{"formula": "gaseous Fe(iPr-fmd)2", "case": "iPr-fmd: N,N'-diisopropylformamidinato", "xc": "PBE0-D3(BJ)", "Fe-N distance (centre to ligand) [Å]": 2.045, "intrinsic atomic orbital charge on the central Fe [e]": 1.21, "Bader charge on the central Fe [e]": 1.31}